First-principles data

Task: estimate the r2SCAN meta-GGA result for Ce2AuP3 in Pnma.
Answer: free-carrier plasma frequency 0.93 eV, RMS Fermi velocity 1.56 ×10⁵ m/s, product of electrical resistivity ρ and carrier mean free path λ 110 ×10⁻¹⁶ Ω m², min. plasma freq. 0.91 eV, largest principal value of ωp 0.96 eV and ρλ product along the best axis 90.7 ×10⁻¹⁶ Ω m²